Computed values

r2SCAN on r2SCAN+rVV10 geometries predicts that a free-standing HfO2 slab (parent phase: monoclinic P21/c, orientation: (-111), cation layers: 6) (calcium doping in the second cation plane, 1 Ca in place of Hf plus 1 O vacancy per 44 Å², bare surfaces) (remark: the same calculation in r2SCAN+rVV10 missed its lab check; includes a move of the O vacancy to the surface) has an E_seg(Ca) vs. slab center, negative means segregation is favored of -0.951 eV per Ca.